Calculated properties

KGeAsCl2 in P-6m2, No. 187, at a pressure of 1.5 GPa by DFT (LDA) → DOS near EF (about ±0.2 eV) 1.127 states/eV per atom
YN in Fm-3m, No. 225, lattice fixed to that of InN by PET-OMat-S (machine-learned potential) (remark: without LO-TO splitting) → highest phonon wavenumber at q = 0 (without LO–TO splitting) 258 1/cm
Mg3CdF8 in Pm-3m, No. 221 by HSE06@PBE → calculated smallest direct gap 6.891 eV
TiTaNb2Ru4 in Amm2, No. 38, at a pressure of 4 GPa by DFT (r2SCAN) → unit cell dimension a 4.313 Å, b-axis lattice constant 6.555 Å, c-axis lattice parameter 8.616 Å, density ρ 11.16 g/cm^3, avg. NN distance rNN 2.661 Å, shortest Ta–X distance (X in the first shell) 2.662 Å
Bi2Sb2SeTe5 in Cm, No. 8 by PBE+D3(BJ) → cell volume per atom 30.9 Å3/atom
YCd3 in Fm-3m, No. 225, at a pressure of 4 GPa by DFT (LDA) → DOS near EF (about ±0.2 eV) 0.295 states/eV per atom, mean magnitude of the group velocity on the Fermi surface 8.741 10⁵ m/s
β-Nb2N in P-31m, +2.4% biaxial strain in the (0001) plane by DFT-PBE → DOS near EF (about ±0.2 eV) 0.416 states/eV per atom
ZnSnO3 in R32, No. 155 by MACE-MPA-0 (machine-learned potential) → polycrystalline shear modulus in the Voigt-Reuss-Hill approximation 49.77 GPa, polycrystalline Young's modulus (Hill) 135.0 GPa, c11 246.5 GPa, c12 141.7 GPa, c13 101.0 GPa, c33 238.2 GPa
LaRu4P12 in Im-3, No. 204, (001) in-plane biaxial strain of -1.5% by optB88-vdW → DOS near EF (about ±0.4 eV) 0.179 states/eV per atom, ΔE vs. the undeformed cell 7.429 meV per atom, mean in-plane stress σ∥ (positive = tensile) -5.137 GPa
YSc4GaN6 in P4mm, No. 99, uniaxial strain ε = -2% along [001] by DFT-PBEsol → cell volume per atom 11.5 Å3/atom
CoNiGe4 in R-3m by PET-OMat-S (machine-learned potential) (remark: without LO-TO splitting) → highest phonon wavenumber at q = 0 (without LO–TO splitting) 231 1/cm
YAl2N3 in P21/m, on the lattice of YSc2N3 by hybrid DFT (HSE06) → calculated band gap 3.08 eV
KNaF2 in R-3m, No. 166 by WC → calculated smallest direct gap 6.186 eV
FeTa2O6 in P42/mnm by PBE+U → formation energy -2.99 eV atom⁻¹
2H-SiC in P63mc, No. 186, B4-type starting model by Vashishta (force field) → energy difference ΔE with respect to the R3m phase 10.03 meV per atom
LiNbS2 in P-6m2, No. 187, (0001) in-plane biaxial strain of -1.5% by DFT-PBEsol → DOS near EF (about ±0.4 eV) 0.326 states/eV per atom, ΔE vs. the undeformed cell 4.303 meV per atom, mean in-plane stress σ∥ (positive = tensile) -2.788 GPa